thermal ALD growth of Rh on the Rh(111) surface by alternating pulses of (η5-C5H4Et)Rh(CO)2 and O$_{3}$, doses: 10 Pa for 2 s then 100 Pa for 10 s, with 5 s purges
functional: a mean-field microkinetic model on optB88-vdW//rev-vdW-DF2 (worse than guessing on published processes)
remark: this model missed its lab check; the model has no sink for the precursor's carbon, so any that stays limits growth; no sign that the precursor is stable; the window has gaps
maximum ALD window temperature in a 50–400 °C scan: 325 °C

thermal ALD of Ru on Ru(0001) from Ru3(CO)12, then HI, then H2, doses: 10 Pa for 2 s then 100 Pa for 10 s then 100 Pa for 10 s, with 5 s purges
functional: a mean-field microkinetic model on r2SCAN+rVV10//rev-vdW-DF2 (worse than guessing on published processes)
remark: this model missed its lab check; the model has no sink for the precursor's carbon, so any that stays limits growth; no sign that the precursor is stable
maximum ALD window temperature in a 50–400 °C scan: 100 °C